rev-vdW-DF2 predicts that Pt in place of one Rh atom 1.8 Å below the Rh(100) surface has a vertical position of Pt above the clean surface's outermost atoms of -1.82 Å, a deviation of the platinum atom from the regular lattice position of 0.00 Å, a Pt–Rh nearest-neighbour distance of 2.66 Å, a Bader charge on Pt of -0.21 e and a maximum displacement of the host atoms of 0.03 Å.

rev-vdW-DF2 predicts that the NbSi<sub>2</sub>(10-12) slab with one Pt atom substituted at the Nb site 0.7 Å below its Si-terminated surface has a vertical position of Pt above the clean surface's outermost atoms of -1.02 Å, a deviation of the platinum atom from the regular lattice position of 0.27 Å, a Pt–Si nearest-neighbour distance of 2.43 Å, a Bader charge on Pt of -1.20 e and a maximum displacement of the host atoms of 0.74 Å.

rev-vdW-DF2 gives Pt in place of one Si atom in the top plane of the Si-terminated tetragonal MoSi2(112) surface a vertical position of Pt above the clean surface's outermost atoms of 0.06 Å, a deviation of the platinum atom from the regular lattice position of 0.49 Å, a Pt–Si nearest-neighbour distance of 2.32 Å, a Pt–Mo nearest-neighbour distance of 2.69 Å, a Bader charge on Pt of -1.01 e and a maximum displacement of the host atoms of 0.34 Å.

rev-vdW-DF2 predicts that a single Pt-for-Si substitution in the top atomic layer of the Si-terminated (112) facet of tetragonal-phase WSi<sub>2</sub> (remark: metastable, as the impurity lies lower away from the site) has a vertical position of Pt above the clean surface's outermost atoms of 0.05 Å, a deviation of the platinum atom from the regular lattice position of 0.59 Å, a Pt–Si nearest-neighbour distance of 2.33 Å, a Pt–W nearest-neighbour distance of 2.70 Å, a Bader charge on Pt of -0.95 e and a maximum displacement of the host atoms of 0.36 Å.

rev-vdW-DF2 predicts that Pt in place of one Al atom in the top plane of the Al-terminated θ-CuAl2(001) surface (Pt relaxes off the site) has a vertical position of Pt above the clean surface's outermost atoms of -0.43 Å, a deviation of the platinum atom from the regular lattice position of 0.87 Å, a Pt–Al nearest-neighbour distance of 2.46 Å, a Pt–Cu nearest-neighbour distance of 2.68 Å, a Bader charge on Pt of -2.34 e and a maximum displacement of the host atoms of 0.55 Å.

rev-vdW-DF2 predicts that the Mo<sub>3</sub>Si(110) slab with one Pt atom substituted at the Mo site 4.1 Å below its Si-terminated surface has a vertical position of Pt above the clean surface's outermost atoms of -4.11 Å, a deviation of the platinum atom from the regular lattice position of 0.09 Å, a Pt–Mo nearest-neighbour distance of 2.55 Å, a Pt–Si nearest-neighbour distance of 2.71 Å, a Bader charge on Pt of -1.05 e and a maximum displacement of the host atoms of 0.13 Å.

rev-vdW-DF2 predicts that Pt in place of one Al atom 1.1 Å below the Al-terminated Al3Ta(110) surface has a vertical position of Pt above the clean surface's outermost atoms of -0.98 Å, a deviation of the platinum atom from the regular lattice position of 0.07 Å, a Pt–Al nearest-neighbour distance of 2.61 Å, a Pt–Ta nearest-neighbour distance of 2.84 Å, a Bader charge on Pt of -2.31 e and a maximum displacement of the host atoms of 0.11 Å.

rev-vdW-DF2 predicts that the CoSi(100) slab with one Pt atom substituted at the Si site 0.6 Å below its Co/Si-terminated surface has a vertical position of Pt above the clean surface's outermost atoms of -0.52 Å, a deviation of the platinum atom from the regular lattice position of 0.13 Å, a Pt–Co nearest-neighbour distance of 2.40 Å, a Pt–Si nearest-neighbour distance of 2.57 Å, a Bader charge on Pt of -0.65 e and a maximum displacement of the host atoms of 0.18 Å.

rev-vdW-DF2 gives the RuAl(110) slab with one Pt atom substituted at the Ru site 2.1 Å below its Al/Ru-terminated surface a vertical position of Pt above the clean surface's outermost atoms of -2.13 Å, a deviation of the platinum atom from the regular lattice position of 0.02 Å, a Pt–Al nearest-neighbour distance of 2.62 Å, a Pt–Ru nearest-neighbour distance of 2.96 Å, a Bader charge on Pt of -2.03 e and a maximum displacement of the host atoms of 0.07 Å.

rev-vdW-DF2 gives a single platinum solute atom on a substitutional site 4.1 Å below the (111) surface of copper a vertical position of Pt above the clean surface's outermost atoms of -4.12 Å, a deviation of the platinum atom from the regular lattice position of 0.03 Å, a Pt–Cu nearest-neighbour distance of 2.58 Å, a Bader charge on Pt of -0.64 e and a maximum displacement of the host atoms of 0.07 Å.

rev-vdW-DF2 gives Pt in place of one Si atom 3.1 Å below the Si-terminated C54-TiSi2(111) surface (axes a < b < c) (remark: the clean surface is partly reconstructed) a vertical position of Pt above the clean surface's outermost atoms of -3.06 Å, a deviation of the platinum atom from the regular lattice position of 0.06 Å, a Pt–Si nearest-neighbour distance of 2.51 Å, a Pt–Ti nearest-neighbour distance of 2.68 Å, a Bader charge on Pt of -1.41 e and a maximum displacement of the host atoms of 0.18 Å.

rev-vdW-DF2 predicts that the CoAl(110) slab with one Pt atom substituted at the Co site 4.1 Å below its Al/Co-terminated surface has a vertical position of Pt above the clean surface's outermost atoms of -4.11 Å, a deviation of the platinum atom from the regular lattice position of 0.03 Å, a Pt–Al nearest-neighbour distance of 2.53 Å, a Pt–Co nearest-neighbour distance of 2.83 Å, a Bader charge on Pt of -2.67 e and a maximum displacement of the host atoms of 0.13 Å.

rev-vdW-DF2 gives Pt in place of one Nb atom 2.2 Å below the Nb(110) surface a vertical position of Pt above the clean surface's outermost atoms of -2.29 Å, a deviation of the platinum atom from the regular lattice position of 0.04 Å, a Pt–Nb nearest-neighbour distance of 2.81 Å, a Bader charge on Pt of -1.59 e and a maximum displacement of the host atoms of 0.07 Å.

rev-vdW-DF2 predicts that the NiSi(111) slab with one Pt atom substituted at the Si site 2.5 Å below its Ni/Si-terminated surface (axis convention b < a < c) has a vertical position of Pt above the clean surface's outermost atoms of -2.17 Å, a deviation of the platinum atom from the regular lattice position of 0.31 Å, a Pt–Ni nearest-neighbour distance of 2.54 Å, a Pt–Si nearest-neighbour distance of 2.57 Å, a Bader charge on Pt of -0.75 e and a maximum displacement of the host atoms of 0.79 Å.

rev-vdW-DF2 gives one Pt dopant at a first-layer Ru lattice site of the Ru(0001) slab a vertical position of Pt above the clean surface's outermost atoms of 0.13 Å, a deviation of the platinum atom from the regular lattice position of 0.13 Å, a Pt–Ru nearest-neighbour distance of 2.70 Å, a Bader charge on Pt of -0.52 e and a maximum displacement of the host atoms of 0.03 Å.

rev-vdW-DF2 gives the Al<sub>3</sub>Ti(110) slab with one Pt atom substituted at the Ti site 1.3 Å below its Al-terminated surface a vertical position of Pt above the clean surface's outermost atoms of -1.46 Å, a deviation of the platinum atom from the regular lattice position of 0.21 Å, a Pt–Al nearest-neighbour distance of 2.54 Å, a Bader charge on Pt of -2.58 e and a maximum displacement of the host atoms of 0.14 Å.

rev-vdW-DF2 predicts that a single platinum solute atom on a substitutional site 4.4 Å below the (111) surface of iridium has a vertical position of Pt above the clean surface's outermost atoms of -4.40 Å, a deviation of the platinum atom from the regular lattice position of 0.00 Å, a Pt–Ir nearest-neighbour distance of 2.74 Å, a Bader charge on Pt of -0.16 e and a maximum displacement of the host atoms of 0.03 Å.